Simulation summary

We ran HSE06 on a Bi-on-Ag antisite defect in AgBiCl2S in Cmcm (remark: further charges may be stable) and found that its trap level Et − Ev (2+/+) is 1.91 eV and its trap depth Ec − Et (2+/+) is 0.05 eV. We ran r²SCAN+rVV10 with HSE06 band edges on interstitial H in I3Sc in R-3 (in the growth that favours it most) and found that its E_form at the VBM (q = +1) is 0.52 eV, its E_form at the VBM (q = 0) is 2.64 eV and its E_form at the VBM (q = -1) is 3.68 eV.